At the rev-vdW-DF2 level, Na2Tl2OBr2 (space group I4/mmm) shows a total magnetic moment per atom of 0.00 Bohr magnetons per atom. According to rev-vdW-DF2, Ba2H3Cl (space group P-3m1) has a total magnetic moment per atom of 0.00 Bohr magnetons per atom. According to r2SCAN meta-GGA, Cu2ZnGa (space group Pmmn) has a total magnetic moment per atom of 0.00 Bohr magnetons per atom. At the r2SCAN meta-GGA level, CaGaSn (space group Pnma, #62) shows a total magnetic moment per atom of 0.00 Bohr magnetons per atom.